Simulation summary

| Formula | Symmetry | Method | Result |
|---|---|---|---|
| ordered Mg0.75Hg0.25Se | Pmn21, no. 31 | r²SCAN+rVV10 | mean Bader charge (Mg) 1.65 e; mean Bader charge (Hg) 0.45 e; mean Bader charge (Se) -1.35 e |
| MnTiF6·6H2O | R-3, no. 148 | r²SCAN+U+rVV10 | mean Bader charge (Mn) 1.63 e; mean Bader charge (Ti) 2.59 e; mean Bader charge (O) -1.26 e; mean Bader charge (H) 0.64 e; mean Bader charge (F) -0.72 e |
| LiCuPa2Se6 | P1, no. 1 | r²SCAN+rVV10 | mean Bader charge (Li) 0.90 e; mean Bader charge (Cu) 0.40 e; mean Bader charge (Pa) 2.17 e; mean Bader charge (Se) -0.94 e |
| Hf3Co2Ru | P4/mmm, no. 123 | r²SCAN | mean Bader charge (Hf) 1.44 e; mean Bader charge (Co) -1.33 e; mean Bader charge (Ru) -1.67 e |
| Pr2Ru2O7 | Fd-3m | r²SCAN | mean Bader charge (Pr) 2.23 e; mean Bader charge (Ru) 1.88 e; mean Bader charge (O) -1.18 e |
| SrNi3P3 | Pm-3n, no. 223 | r²SCAN | mean Bader charge (Sr) 1.50 e; mean Bader charge (Ni) 0.00 e; mean Bader charge (P) -0.50 e |
| TmCo4B4 | P42/nmc, no. 137 | r²SCAN | mean Bader charge (Tm) 1.73 e; mean Bader charge (Co) -0.01 e; mean Bader charge (B) -0.42 e |
| CuPt-ordered In0.5Ga0.5P | - | r²SCAN | mean Bader charge (In) 0.95 e; mean Bader charge (Ga) 0.92 e; mean Bader charge (P) -0.93 e |
| Ba2PtGe | P21/m, no. 11 | r²SCAN | mean Bader charge (Ba) 1.18 e; mean Bader charge (Pt) -1.43 e; mean Bader charge (Ge) -0.93 e |
| Li(O2)4 | P2/m, no. 10 | r²SCAN+rVV10 | mean Bader charge (Li) 0.91 e; mean Bader charge (O) -0.11 e |
| Sr4In5Sn6 | Cmc21 | r²SCAN | mean Bader charge (Sr) 1.38 e; mean Bader charge (In) -0.02 e; mean Bader charge (Sn) -0.90 e |
| Ba8W3Re2O24 | R-3m, no. 166 | r²SCAN | mean Bader charge (Ba) 1.62 e; mean Bader charge (W) 3.03 e; mean Bader charge (Re) 3.05 e; mean Bader charge (O) -1.17 e |
| C16H13BrO4 | P-1, no. 2 | r²SCAN+rVV10 | mean Bader charge (C) 0.23 e; mean Bader charge (H) 0.08 e; mean Bader charge (O) -1.18 e; mean Bader charge (Br) -0.06 e |
| NiRh18Zn10B8 | P4/mbm, no. 127 | r²SCAN | mean Bader charge (Ni) 0.17 e; mean Bader charge (Rh) -0.37 e; mean Bader charge (Zn) 0.55 e; mean Bader charge (B) 0.11 e |
| Co3InGe2 | P6/mmm, no. 191 | r²SCAN | mean Bader charge (Co) -0.17 e; mean Bader charge (In) 0.45 e; mean Bader charge (Ge) 0.02 e |
| LaInSn2 | P4/mmm, no. 123 | r²SCAN | mean Bader charge (La) 1.31 e; mean Bader charge (In) -0.22 e; mean Bader charge (Sn) -0.54 e |
| LiPd | P-6m2, no. 187 | r²SCAN | mean Bader charge (Li) 0.85 e; mean Bader charge (Pd) -0.85 e |
| Ca2YMn3O9 | Pnma, no. 62 | r²SCAN+U | mean Bader charge (Ca) 1.60 e; mean Bader charge (Y) 2.25 e; mean Bader charge (Mn) 1.94 e; mean Bader charge (O) -1.25 e |
| Y6Ni2Bi | Immm, no. 71 | r²SCAN | mean Bader charge (Y) 1.08 e; mean Bader charge (Ni) -2.20 e; mean Bader charge (Bi) -2.09 e |
| NpRhIr2B2 | Cmmm, no. 65 | r²SCAN | mean Bader charge (Np) 1.47 e; mean Bader charge (Rh) -0.32 e; mean Bader charge (Ir) -0.57 e; mean Bader charge (B) 0.00 e |
| Rb3Ca2Cl2F5 | I4/mmm, no. 139 | r²SCAN | mean Bader charge (Rb) 0.88 e; mean Bader charge (Ca) 1.65 e; mean Bader charge (Cl) -0.83 e; mean Bader charge (F) -0.86 e |
| CaLaAsTe | R3m, no. 160 | r²SCAN+rVV10 | mean Bader charge (Ca) 1.46 e; mean Bader charge (La) 1.69 e; mean Bader charge (As) -1.80 e; mean Bader charge (Te) -1.36 e |
| NbPd12In3 | P4/mmm, no. 123 | r²SCAN | mean Bader charge (Nb) 1.55 e; mean Bader charge (Pd) -0.34 e; mean Bader charge (In) 0.83 e |
| Mn2VGa | P4/mmm, no. 123 | r²SCAN | mean Bader charge (Mn) -0.02 e; mean Bader charge (V) 0.59 e; mean Bader charge (Ga) -0.55 e |